Calculated properties

With HSE06, we obtain for selenium replacing tellurium (SeTe) (3-fold site) in Sb<sub>4</sub>Te<sub>3</sub> in R-3m (dopant: Se, 3.7%) (remark: doubtful) a calculated largest gap near E<sub>F</sub> of 0.220 eV and a calculated gap between the highest occupied and lowest unoccupied levels of 0.220 eV.
With r2SCAN, we obtain for the (10-11) surface plane of Ga<sub>2</sub>Al<sub>3</sub> in R-3m (d<sub>slab</sub> = 10.0 Å) a vacuum work function of 4.29 eV.